DFT results

r²SCAN predicts that H1 I1 Na2 S1 (space group P2₁/m) has a heat of formation of -1.08 eV atom⁻¹.

r2SCAN+rVV10 predicts that C₃H₁₂BN (space group P2₁/c) has a heat of formation of -0.22 eV atom⁻¹.

r²SCAN gives Be4 Co1 Ga1 (space group F4̄3m) a heat of formation of -0.19 eV atom⁻¹.

r²SCAN predicts that Au1 Cu2 Sc3 (space group P3̄m1) has a heat of formation of -0.47 eV atom⁻¹.

r²SCAN predicts that Al1 Nb1 Ni1 (space group Imma) has a heat of formation of -0.50 eV atom⁻¹.

r²SCAN predicts that La2Ni4Ga3Al (space group P-4m2) has a heat of formation of -0.56 eV atom⁻¹.

r²SCAN gives Ga3 In3 Mg4 (space group I4̄3d) a heat of formation of -0.04 eV atom⁻¹.

r²SCAN predicts that Fe2 Ga1 Pd6 (space group Fmmm) has a heat of formation of -0.30 eV atom⁻¹.

r²SCAN gives Ge2 Rh5 Sc2 Zn1 (space group P4/mbm) a heat of formation of -0.79 eV atom⁻¹.

r2SCAN+U gives MoP4O12 (space group C2/c) a heat of formation of -2.26 eV atom⁻¹.

r²SCAN gives Ag1 Cu3 (space group Cmmm) a heat of formation of 0.10 eV atom⁻¹.

r2SCAN+rVV10 predicts that Bi1 Pd2 Sr2 (space group C2/c) has a heat of formation of -0.76 eV atom⁻¹.